First-principles data

ωB97M-V//ωB97X-D3(BJ) run on gas-phase ligand-exchange reaction HfHI3 + SiH4 → HfH2I2 + SiH3I finished: Eckart tunnelling factor κ at 100 °C for the highest TS = 1, Eckart tunnelling factor κ at 200 °C for the highest TS = 1, Eckart tunnelling factor κ at 300 °C for the highest TS = 1, Eckart tunnelling factor κ at 400 °C for the highest TS = 1
ωB97M-V//ωB97X-D3(BJ) run on gas-phase reaction Rh(Me-amd)(CO)2 + NH2 → Rh(CH3NC(CH2)NCH3)(CO)2 + NH3, Me-amd: N,N'-dimethylacetamidinate finished: Eckart tunnelling factor κ at 100 °C for the highest TS = 9.3, Eckart tunnelling factor κ at 200 °C for the highest TS = 3.9, Eckart tunnelling factor κ at 300 °C for the highest TS = 2.5, Eckart tunnelling factor κ at 400 °C for the highest TS = 1.9
ωB97M-V//ωB97X-D3(BJ) run on the gas-phase ligand exchange YCl3 + SiH2Cl2 → YHCl2 + SiHCl3 finished: Eckart tunnelling factor κ at 100 °C for the highest TS = 1, Eckart tunnelling factor κ at 200 °C for the highest TS = 1, Eckart tunnelling factor κ at 300 °C for the highest TS = 1, Eckart tunnelling factor κ at 400 °C for the highest TS = 1
ωB97M-V//ωB97X-D3(BJ) run on protolytic elimination of HCl from SnClI3 + HI to form SnI4 in the gas phase finished: Eckart tunnelling factor κ at 100 °C for the highest TS = 1.3, Eckart tunnelling factor κ at 200 °C for the highest TS = 1.2, Eckart tunnelling factor κ at 300 °C for the highest TS = 1.1, Eckart tunnelling factor κ at 400 °C for the highest TS = 1.1
ωB97M-V//ωB97X-D3(BJ) run on protolytic elimination of CH4 from Ga(CH3)2(NH2) + NH3 to form Ga(CH3)(NH2)2 in the gas phase finished: Eckart tunnelling factor κ at 100 °C for the highest TS = 8.2, Eckart tunnelling factor κ at 200 °C for the highest TS = 3.1, Eckart tunnelling factor κ at 300 °C for the highest TS = 2.1, Eckart tunnelling factor κ at 400 °C for the highest TS = 1.7
ωB97M-V//ωB97X-D3(BJ) run on Co(tmeda)Cl2 + SiH2Cl2 → CoH(tmeda)Cl + SiHCl3 ligand-transfer reaction in the gas phase, tmeda: tetramethylethylenediamine finished: Eckart tunnelling factor κ at 100 °C for the highest TS = 1, Eckart tunnelling factor κ at 200 °C for the highest TS = 1, Eckart tunnelling factor κ at 300 °C for the highest TS = 1, Eckart tunnelling factor κ at 400 °C for the highest TS = 1
ωB97M-V//ωB97X-D3(BJ) run on gas-phase protolysis TaH3Cp2 + CH3C(O)OH → TaH3(CH3C(O)O)Cp + CpH finished: Eckart tunnelling factor κ at 100 °C for the highest TS = 5.9, Eckart tunnelling factor κ at 200 °C for the highest TS = 2.7, Eckart tunnelling factor κ at 300 °C for the highest TS = 1.9, Eckart tunnelling factor κ at 400 °C for the highest TS = 1.6
ωB97M-V//ωB97X-D3(BJ) (ωB97X-V for some structures) run on gas-phase ligand exchange Mo((CH3)3CN)2(N(CH3)2)2 + AlH3 → MoH((CH3)3CN)2(N(CH3)2) + AlH2(N(CH3)2) finished: Eckart tunnelling factor κ at 100 °C for the highest TS = 1, Eckart tunnelling factor κ at 200 °C for the highest TS = 1, Eckart tunnelling factor κ at 300 °C for the highest TS = 1, Eckart tunnelling factor κ at 400 °C for the highest TS = 1
ωB97M-V//ωB97X-D3(BJ) run on gas-phase abstraction pathway from CoH(PF3)4 + H to Co(PF3)4 + H2 finished: Eckart tunnelling factor κ at 100 °C for the highest TS = 1, Eckart tunnelling factor κ at 200 °C for the highest TS = 1, Eckart tunnelling factor κ at 300 °C for the highest TS = 1, Eckart tunnelling factor κ at 400 °C for the highest TS = 1
ωB97M-V//ωB97X-D3(BJ) run on gas-phase reaction Hf(CH3)2Cp2 + SiCl(OSiH3)3 → Hf(CH3)2CpCl + Si(OSiH3)3(cyclo[CHCHCHCHCH]), second reactant: a molecular model of a chloride; surface modeled: silica finished: Eckart tunnelling factor κ at 100 °C for the highest TS = 1, Eckart tunnelling factor κ at 200 °C for the highest TS = 1, Eckart tunnelling factor κ at 300 °C for the highest TS = 1, Eckart tunnelling factor κ at 400 °C for the highest TS = 1
ωB97M-V//ωB97X-D3(BJ) run on gas-phase oxidative addition Ru(Me-amd)2(CO) + Si2H6 → Ru(Me-amd)2(SiH3)2(CO), Me-amd: N,N'-dimethylacetamidinate finished: Eckart tunnelling factor κ at 100 °C for the highest TS = 1, Eckart tunnelling factor κ at 200 °C for the highest TS = 1, Eckart tunnelling factor κ at 300 °C for the highest TS = 1, Eckart tunnelling factor κ at 400 °C for the highest TS = 1
ωB97M-V//ωB97X-D3(BJ) run on gas-phase ligand exchange Sn(N(CH3)2)4 + SiH2Cl2 → Sn(N(CH3)2)3Cl + SiH2ClN(CH3)2 finished: Eckart tunnelling factor κ at 100 °C for the highest TS = 1, Eckart tunnelling factor κ at 200 °C for the highest TS = 1, Eckart tunnelling factor κ at 300 °C for the highest TS = 1, Eckart tunnelling factor κ at 400 °C for the highest TS = 1